Computed values

When tungsten substituted for molybdenum in a stack of amorphous Al2O3 sandwiched between Mo(110) electrodes with 6.2 extra oxygen atoms per square nanometer (at interface 1 in the electrode's terminating plane, bound to 6 Mo + 3 O, defect density 8.9×10¹³ per cm²) is calculated with HSE06 hybrid DFT (remark: one site in one model; a hybrid's energy for a metal is a doubtful reference; not checked against measurements), the formation energy at the electrode's Fermi level (against bcc W and bcc Mo) is 0.25 eV.